With TASK on r²SCAN geometries, we obtain for α-Ga2O3 (R-3c) with Nb at 6.25% of the Ga positions and a dopant density of 2.6 × 10²¹ /cm³ (non-SOC calculation, ordered array of neutral impurities, host at its undoped r2SCAN lattice constants) (remark: not checked against measurements) a projection of the CBM state onto Nb of 0.9 % and a CBM spin splitting (minority − majority) of 0.071 eV.
With r2SCAN, we obtain for the β polymorph of Ga2O3 (C2/m) with 6.3×10²⁰ niobium atoms per cm³ in place of 1.67% of its gallium atoms (neutral impurity under periodic boundary conditions, site surrounded by 6 O, site-symmetry group m (Cs), cell held at the undoped r2SCAN lattice, without spin-orbit coupling) (remark: not checked against measurements; dopant states pin the Fermi level, so the carrier count is an estimate) a projection of the CBM state onto Nb of 2.0 % and a CBM spin splitting (minority − majority) of -0.004 eV.
Calculations on MgZnO2 (Pmc2₁) with 3.12% Nb on the Mg site, 6.6×10²⁰ Nb atoms/cm³ (chemically ordered alloy, periodic neutral impurities, r2SCAN lattice of the undoped host, spin-orbit coupling neglected) with r2SCAN (remark: not checked against measurements) yield a projection of the CBM state onto Nb of 0.9 % and a CBM spin splitting (minority − majority) of 0.024 eV.